Computed values

NiBi2F8 (C2/m) by HISS (remark: not the ground state) => max. atomic spin moment ms 1.826 Bohr magnetons
ScHfNi (#62) by r²SCAN+rVV10 => V/N 18.3 A^3/atom